HSE06 ΔSCF on r2SCAN+rVV10 geometries predicts that an O atom (bonded to H and C, and to Ga of the surface) of intact adsorbed EtOH on bare, unpassivated (110) GaAs (surface coverage 0.74 nm⁻²) (remark: its lab check passed, but had no case like this) has a core-level O 1s binding energy (from the vacuum level of the adsorbate-free surface, calibrated to one measured line) of 538.40 eV.
r2SCAN ΔSCF on r2SCAN+rVV10 geometries predicts that a surface O atom (bonded to Ga and In; level with the surface's top heavy atom; one of 2 alike) of InGaZnO₄ (amorphous, bare surface) (remark: its lab check passed, but had no case like this; one small patch, and a learned potential made the glass) has a core-level O 1s binding energy (from the vacuum level, calibrated to one measured line) of 535.19 eV, a core-level O 1s binding-energy shift (relative to the substrate's own line) of -0.85 eV, an initial-state part of the O 1s shift (relative to the substrate's own line) of -0.94 eV and a final-state (screening) part of the O 1s shift (relative to the substrate's own line) of 0.09 eV.
HSE06 ΔSCF on r2SCAN+rVV10 geometries predicts that an O atom (in C5H7O2; bonded to C, and to Zr of the surface) of reacted acetylacetone (enol) (split into C5H7O2 (on Zr) and H (on O)) on (-111)-oriented monoclinic ZrO₂ after surface hydroxylation (4.5 × 10¹⁴ OH/cm² in bridging sites) (surface coverage 0.75 nm⁻²) (remark: its lab check passed, but had no case like this; other products may be lower) has a core-level O 1s binding energy (from the vacuum level of the adsorbate-free surface, calibrated to one measured line) of 536.19 eV and a core-level O 1s binding-energy shift (relative to the substrate's own line) of 1.56 eV.
HSE06 ΔSCF on r2SCAN+rVV10 geometries predicts that a surface O atom (bonded to H and 2 Al, and to Al of the adsorbate; donating 2 H bonds to O; 0.2 Å above the adsorbate-free surface's top heavy atom) beside intact adsorbed AlMe3 on hydroxylated α-Al2O3(0001), with 15.3 bridging OH per nm² (coverage 0.73 per nm²) (remark: its lab check passed, but had no case like this) has a core-level O 1s binding energy (from the vacuum level of the adsorbate-free surface, calibrated to one measured line) of 536.33 eV and a core-level O 1s binding-energy shift (relative to the substrate's own line) of 2.17 eV.
r2SCAN ΔSCF on r2SCAN+rVV10 geometries predicts that an O atom (in a molecule with no bond to the surface; bonded to H and C; accepting an H bond from O, donating an H bond to O) of intact adsorbed EtOH on α-cristobalite SiO₂(101) surface with 2.4 OSi(CH3)3 and 2.4 OH groups per nm² (surface coverage 0.61 nm⁻²) (remark: its lab check passed, but had no case like this; one of several forms of this termination) has a core-level O 1s binding energy (from the vacuum level of the adsorbate-free surface, calibrated to one measured line) of 537.55 eV, a core-level O 1s binding-energy shift (relative to the substrate's own line) of 0.28 eV, an initial-state part of the O 1s shift (relative to the substrate's own line) of 0.07 eV and a final-state (screening) part of the O 1s shift (relative to the substrate's own line) of 0.21 eV.
r2SCAN ΔSCF gives an O atom (bonded to 4 Hf at 2.18 to 2.65 Å; 2.1 Å from the defect's centre; 3.8 Å into the monoclinic HfO2(010) from the electrode's outer plane) at interstitial H (1.7 Å into the monoclinic HfO2(010) from the electrode's outer plane) in a stack of HfO₂ (monoclinic, (010) orientation) between TiN(001) electrode layers (remark: atoms' shifts narrowly missed their lab check; one small model of the interface; the stack has a lower, rebuilt form; includes a wider rearrangement of the stack; atoms move off their sites; the oxide's binding energies are probably too high) a core-level O 1s binding energy (from the Fermi level, calibrated to one measured line) of 530.85 eV.
RPBE ΔSCF on r2SCAN+rVV10 geometries gives an O atom (in CO; bonded to C) of reacted W(CO)6 (split into C5O5W (on Mo and O) and CO (on Mo)) on half-monolayer (2×1) phase of O in triply coordinated sites on Mo(110) (surface coverage 0.89 nm⁻²) (remark: its lab check passed, but had no case like this; other products may be lower) a core-level O 1s binding energy (from the Fermi level, calibrated to one measured line) of 531.20 eV.
r2SCAN ΔSCF on r2SCAN+rVV10 geometries gives a surface O atom (bonded to Hf, and to W of the adsorbate; 0.9 Å below the adsorbate-free surface's top heavy atom) beside intact adsorbed WF6 on amorphous HfO₂ with 6.7 OH groups/nm² (surface coverage 0.84 nm⁻²) (remark: its lab check passed, but had no case like this; one small patch, and a learned potential made the glass; partly dissociated, with a bond stretched by over 18%; a bond of the surface opens) a core-level O 1s binding energy (from the vacuum level of the adsorbate-free surface, calibrated to one measured line) of 535.93 eV, a core-level O 1s binding-energy shift (relative to the substrate's own line) of 1.58 eV, an initial-state part of the O 1s shift (relative to the substrate's own line) of 1.34 eV and a final-state (screening) part of the O 1s shift (relative to the substrate's own line) of 0.24 eV.
RPBE ΔSCF on r2SCAN+rVV10 geometries gives an O atom (in OH; bonded to H, and to Si and Co of the surface; donating an H bond to O) of reacted H2O2 (split into OH (on Si) and OH (on Co and Si)) on adsorbate-free (111) surface of CoSi₂ with Si/Co/Si as its top three atomic layers (surface coverage 0.91 nm⁻²) (remark: its lab check passed, but had no case like this; other products may be lower) a core-level O 1s binding energy (from the Fermi level, calibrated to one measured line) of 531.70 eV.
r2SCAN ΔSCF on r2SCAN+rVV10 geometries gives a surface O atom (bonded to H and Si, and to B of the adsorbate; donating an H bond to O; 0.1 Å below the adsorbate-free surface's top heavy atom) beside intact adsorbed BF3 on (2×1)-reconstructed Si(100) surface with one Si–OH and one Si–H per dimer, all Si–OH on the same side of the row (surface coverage 0.85 nm⁻²) (remark: its lab check passed, but had no case like this) a core-level O 1s binding energy (from the vacuum level of the adsorbate-free surface, calibrated to one measured line) of 538.23 eV.
PBEsol ΔSCF on r2SCAN+rVV10 geometries gives an O atom (bonded to S) of gaseous thionyl chloride (SOCl2) (single molecule in vacuum) a core-level O 1s binding energy (from the vacuum level, calibrated to one measured line) of 539.20 eV and a core-level O 1s binding-energy shift (relative to O bonded to 2 H in gaseous H2O) of -0.70 eV.
LAK ΔSCF on r2SCAN geometries predicts that an O atom (bonded to 2 Hf at 2.15 to 2.26 Å and 3 W at 2.20 to 2.58 Å; 1.6 Å into the amorphous HfO2 from the electrode's outer plane) in a stack of a-HfO₂ with W(110) top and bottom electrodes (remark: atoms' shifts narrowly missed their lab check; one small model of the interface; the stack has a lower, rebuilt form; the oxide's binding energies are probably too high) has a core-level O 1s binding energy (from the Fermi level, calibrated to one measured line) of 531.20 eV.
RPBE ΔSCF on r2SCAN+rVV10 geometries predicts that an O atom (in MoO2; bonded to Mo) of the adsorbed product of the step MoO2Cl* → MoO2* + Cl* (earlier: MoO2Cl2 dissociates at its bond to Cl) on bare Ru(0001) (coverage 0.99 per nm²) (remark: its lab check passed, but had no case like this; the product may have lower forms) has a core-level O 1s binding energy (from the Fermi level, calibrated to one measured line) of 528.98 eV.
RPBE ΔSCF on r2SCAN+rVV10 geometries predicts that a surface O atom (bonded to 2 H; accepting an H bond from O, donating 2 H bonds to O; 2.1 Å above the adsorbate-free surface's top heavy atom) beside reacted OH (split into O (on Ti) and H2O (with OH from the slab, with no bond to the surface)) on TiN(111), with a full layer of O in the places of the next N, and H on one O in three (coverage 1.08 per nm²) (remark: its lab check passed, but had no case like this; an idealized termination; other products may be lower) has a core-level O 1s binding energy (from the Fermi level, calibrated to one measured line) of 533.58 eV.
r2SCAN ΔSCF on r2SCAN+rVV10 geometries predicts that the bare β-Ga₂O₃ (010) surface (remark: its lab check passed, but had no case like this; the surface is metastable, as it has a lower form) has a core-level O 1s binding energy (interior line, about 4 Å deep, from the vacuum level, calibrated to one measured line) of 536.34 eV.
RPBE ΔSCF on r2SCAN+rVV10 geometries predicts that an O atom (in C2CoNO3; bonded to N) of reacted Co(CO)3(NO) (split into C2CoNO3 (on Rh) and CO (on Rh)) on adsorbate-free Rh(111) (surface coverage 1.01 nm⁻²) (remark: its lab check passed, but had no case like this; other products may be lower; a charge-transfer final state, so the main line may lie higher) has a core-level O 1s binding energy (from the Fermi level, calibrated to one measured line) of 532.30 eV.
RPBE ΔSCF on r2SCAN+rVV10 geometries predicts that an O atom (bonded to C) of gaseous carbonyl fluoride (COF2) (isolated molecule) has a core-level O 1s binding energy (from the vacuum level, calibrated to one measured line) of 540.42 eV and a core-level O 1s binding-energy shift (relative to O bonded to 2 H in gaseous H2O) of 0.52 eV.
HSE06 ΔSCF on r2SCAN+rVV10 geometries gives a surface O atom (bonded to 4 Mg, and to Al of the adsorbate; 0.3 Å above the adsorbate-free surface's top heavy atom) beside intact adsorbed AlMe2Cl on bare MgO(100) (coverage 0.71 per nm²) (remark: its lab check passed, but had no case like this) a core-level O 1s binding energy (from the vacuum level of the adsorbate-free surface, calibrated to one measured line) of 534.76 eV and a core-level O 1s binding-energy shift (relative to the substrate's own line) of 1.07 eV.
PBEsol ΔSCF on r2SCAN+rVV10 geometries gives a surface O atom (bonded to 2 La, and to Hf of the adsorbate; 0.9 Å above the adsorbate-free surface's top heavy atom) beside the adsorbed product of the step HfCl4 → HfCl3* + Cl* on bare (0001)-oriented slab of hexagonal La₂O₃ (surface coverage 0.83 nm⁻²) (remark: its lab check passed, but had no case like this; the product may have lower forms; a little less sure, as it converged slowly) a core-level O 1s binding energy (from the vacuum level of the adsorbate-free surface, calibrated to one measured line) of 534.48 eV.
r2SCAN ΔSCF on r2SCAN+rVV10 geometries gives an O atom (in CH3O3S; bonded to S, and to Zn of the surface; accepting an H bond from O; one of 3 alike) of the adsorbed product of the step OH* + MeSO3H → O3SMe* + H2O on hydroxylated wurtzite ZnO(0001) (5.6 bridging OH/nm²) (surface coverage 0.92 nm⁻²) (remark: its lab check passed, but had no case like this; the slab has an unscreened polarization field; the slab's own field lowers the top's lines by roughly 0.2 eV against the substrate's; the product may have lower forms) a core-level O 1s binding energy (from the vacuum level of the adsorbate-free surface, calibrated to one measured line) of 536.14 eV, a core-level O 1s binding-energy shift (relative to the substrate's own line) of 2.86 eV and an initial-state part of the O 1s shift (relative to the substrate's own line) of 1.60 eV.
HSE06 ΔSCF on r2SCAN+rVV10 geometries predicts that an O atom (in Cl3MoO; bonded to Mo, and to Ti of the surface) of reacted MoOCl4 (split into Cl3MoO (on O and Ti) and Cl (on Ti)) on pristine anatase TiO₂(101) (surface coverage 0.86 nm⁻²) (remark: its lab check passed, but had no case like this; other products may be lower) has a core-level O 1s binding energy (from the vacuum level of the adsorbate-free surface, calibrated to one measured line) of 537.35 eV and a core-level O 1s binding-energy shift (relative to the substrate's own line) of 1.70 eV.
PBEsol ΔSCF on r2SCAN+rVV10 geometries predicts that an O atom (bonded to 2 Al and 2 Ru of the surface) of reacted NO (split into N (on Al and Ru) and O (on Al and Ru)) on bare RuAl(110) (coverage 1.00 per nm²) (remark: its lab check passed, but had no case like this; other products may be lower) has a core-level O 1s binding energy (from the Fermi level, calibrated to one measured line) of 529.81 eV.
PBEsol ΔSCF on r2SCAN+rVV10 geometries gives an O atom (in OH; bonded to H, and to Si of the surface; accepting an H bond from O) of reacted H2O2 (split into 2 × OH (on Si)) on pristine (010) facet of Pnma NiSi (smallest lattice constant b) (surface coverage 0.89 nm⁻²) (remark: its lab check passed, but had no case like this; the thin slab distorts; the surface is metastable, as it has a lower form; other products may be lower) a core-level O 1s binding energy (from the Fermi level, calibrated to one measured line) of 532.08 eV.
HSE06 ΔSCF predicts that the mean line of the regular O atoms inside the monoclinic ZrO2 in a stack of (001)-oriented monoclinic ZrO₂ on amorphous SiO₂ (remark: one small model of the interface) has a core-level O 1s binding energy (from the valence band maximum of monoclinic ZrO2, calibrated to one measured line) of 527.24 eV.
PBEsol ΔSCF on r2SCAN+rVV10 geometries predicts that an O atom (bonded to N, and to Al of the surface) of intact adsorbed Co(CO)3(NO) on bare, unpassivated (110) NiAl (surface coverage 1.08 nm⁻²) (remark: its lab check passed, but had no case like this) has a core-level O 1s binding energy (from the Fermi level, calibrated to one measured line) of 530.54 eV.
PBEsol ΔSCF on r2SCAN+rVV10 geometries predicts that an O atom (in CO; bonded to C) of reacted COS (split into CO (on Ir) and S (on Ir)) on bare Ir(111) (coverage 0.98 per nm²) (remark: its lab check passed, but had no case like this; other products may be lower) has a core-level O 1s binding energy (from the Fermi level, calibrated to one measured line) of 532.16 eV.
HSE06 ΔSCF on r2SCAN+rVV10 geometries gives a surface O atom (bonded to 3 In; 0.8 Å below the surface's top heavy atom; one of 9 alike) of bixbyite (Ia-3) In₂O₃ with a hydroxylated (111) face carrying bridging OH at an areal density of 3.4 nm⁻² a core-level O 1s binding energy (from the vacuum level, calibrated to one measured line) of 533.61 eV and a core-level O 1s binding-energy shift (relative to the substrate's own line) of -0.21 eV.
r2SCAN ΔSCF on r2SCAN+rVV10 geometries gives an O atom (in C8H10O2Ru; bonded to C, and to 2 W of the surface) of reacted tricarbonyl(2,3-dimethylbutadiene)ruthenium (split into C8H10O2Ru (on W) and CO (on W)) on bare W(110) (coverage 0.88 per nm²) (remark: its lab check passed, but had no case like this; other products may be lower) a core-level O 1s binding energy (from the Fermi level, calibrated to one measured line) of 531.24 eV.
HSE06 ΔSCF on r2SCAN+rVV10 geometries gives a surface O atom (bonded to 3 Ge; 1.2 Å below the surface's top heavy atom; one of 12 alike) of clean (110) face of GeO₂ in the rutile structure (remark: its lab check passed, but had no case like this) a core-level O 1s binding energy (from the vacuum level, calibrated to one measured line) of 538.56 eV and a core-level O 1s binding-energy shift (relative to the substrate's own line) of 0.50 eV.
r2SCAN ΔSCF on r2SCAN+rVV10 geometries predicts that an O atom (bonded to 2 Si and Ti of the surface) of reacted O3 (split into 3 × O (on Si and Ti)) on bare C54-TiSi2(001) (coverage 0.64 per nm²) (remark: its lab check passed, but had no case like this; the thin slab distorts; the surface is metastable, as it has a lower form; other products may be lower) has a core-level O 1s binding energy (from the Fermi level, calibrated to one measured line) of 531.66 eV.
PBEsol ΔSCF on r2SCAN geometries predicts that an O atom (bonded to 3 Al at 1.77 to 1.87 Å; 4.7 Å into the amorphous Al2O3 from the electrode's outer plane) in a stack of a-Al₂O₃ between two Mo(110) contacts (6.2 extra O/nm²) (remark: atoms' shifts narrowly missed their lab check; one small model of the interface; the stack has a lower, rebuilt form; the oxide's binding energies are probably too high) has a core-level O 1s binding energy (from the Fermi level, calibrated to one measured line) of 532.01 eV.
LAK ΔSCF on r2SCAN geometries predicts that an O atom (bonded to 4 Zr at 2.05 to 2.50 Å; 4.4 Å into the amorphous ZrO2 from the electrode's outer plane) in a stack of amorphous ZrO2 between TiN(001) electrodes (remark: atoms' shifts narrowly missed their lab check; one small model of the interface; the stack has a lower, rebuilt form; the oxide's binding energies are probably too high) has a core-level O 1s binding energy (from the Fermi level, calibrated to one measured line) of 530.49 eV.